First-principles data

- double perovskite Ba2DySbO6: PBEsol total magnetic moment per atom 0.50 μB/atom
- Mo2 Nb1 O6 Ti1 (space group R3), pressurized to 10 GPa: r²SCAN total magnetic moment per atom 0.29 μB/atom
- Cr1 Pt6 W1 (space group Pmm2): HSE12s total magnetic moment per atom 0.00 μB/atom
- Ni1 O6 Sr1 Ta1 Y1 (space group F-43m): r²SCAN total magnetic moment per atom 0.20 μB/atom
- Mg1 Ni2 (space group Pnma), fixed MgPd2 cell: HSE06 total magnetic moment per atom 0.61 μB/atom
- Cu1 Ni3 Pt4 (space group P4/mmm), +1% axial strain in the [001] direction: HSE06 total magnetic moment per atom 0.58 μB/atom
- Ir1 Ni2 Ta1 (space group P4/mmm), fixed TaCoNi2 cell: r2SCAN+SOC total magnetic moment per atom 0.00 μB/atom
- MnNiZn4Cd2 (space group P4/mmm): PBEsol total magnetic moment per atom 0.39 μB/atom
- Cl1 Eu1 H1 (space group P4/nmm): PBEsol total magnetic moment per atom 2.33 μB/atom
- ZrMn6GaGe5 (space group P-6m2): PBEsol total magnetic moment per atom 0.87 μB/atom
- Co2RuSi2 (space group R3m), on the lattice of Co2NiSi2: HSE06 total magnetic moment per atom 0.39 μB/atom
- Co1 Fe5 Pt4 (space group Cmmm): PBEsol total magnetic moment per atom 1.69 μB/atom
- Au2 Bi2 Co1 Cu1 (space group C2/m): LDA total magnetic moment per atom 0.00 μB/atom
- Ag1 Ti1 (space group Pm-3m), fixed TiRu cell: PBEsol (remark: doubtful) total magnetic moment per atom 0.36 μB/atom
- F6 K1 Rh1 (space group R-3), biaxial ε∥ = +1%, (10-10) plane: PBEsol total magnetic moment per atom 0.25 μB/atom
- Ag3 Co1 Sc4 (space group P4/mmm), +1.2% axial strain in the [001] direction: AM05 total magnetic moment per atom 0.00 μB/atom
- β-FeB (space group Pnma): WC total magnetic moment per atom 0.59 μB/atom; vs lab value: saturation moment per atom 0.56 μB (FeB type, bulk magnetic measurements)
- Co1 Hg4 Y5 (space group P4/mmm): HSE03 total magnetic moment per atom 0.07 μB/atom
- Ba2 Fe3 O9 Sr1 (space group P-3m1), shear strain of +0.75% between the [11-20] and [1-100] directions: r2SCAN+rVV10 total magnetic moment per atom 0.80 μB/atom
- Cl2 Cu1, sheet, uniaxially strained in-plane by -2.4%, normal to a shortest lattice vector: HSE03 total magnetic moment per atom 0.33 μB/atom
- Ag1 Mn1 Pd2 (space group P4/mmm), pressurized to 16 GPa: PBEsol+SOC total magnetic moment per atom 1.07 μB/atom
- MnV2S2Se2 (space group C2/m), spins up-up-down: HSE12s total magnetic moment per atom 0.40 μB/atom
- Mo1 O6 Ti1 V1 (space group P-31c): r²SCAN total magnetic moment per atom 0.33 μB/atom
- Ag1 Co4 Ni3 (space group P3m1), biaxial ε∥ = -0.75%, (0001) plane: optB88-vdW total magnetic moment per atom 1.00 μB/atom
- Fe6 In1 Sb1 (space group P4/mmm): HSE12s total magnetic moment per atom 2.25 μB/atom
- Nb3 Pb2 Ti3 (space group R32): LDA total magnetic moment per atom 0.00 μB/atom
- orthorhombic MnCoSi (space group Pnma), biaxial ε∥ = +3%, (001) plane: PBEsol total magnetic moment per atom 1.14 μB/atom
- La1 O6 Rh2 (space group P-31m), (10-10) biaxial strain, ε∥ = +2.4%, ε⊥ = 0: PBEsol total magnetic moment per atom 0.31 μB/atom
- L12 TiCo3 (space group Pm-3m), +3% biaxial strain in the (110) plane: PBEsol total magnetic moment per atom 0.69 μB/atom
- Mn1 Nb3 (space group P4/nmm): PBEsol+SOC (remark: not the ground state) total magnetic moment per atom 0.57 μB/atom
- Ga1 Mn1 Ni2 (space group I4/mmm): N12 total magnetic moment per atom 0.98 μB/atom; vs lab value: Ga1 Mn1 Ni2 (Fm-3m): saturation moment per atom 1.04 μB
- O4 Ti1 V1 (space group I41md), +1% axial strain in the [100] direction: PBEsol total magnetic moment per atom 0.17 μB/atom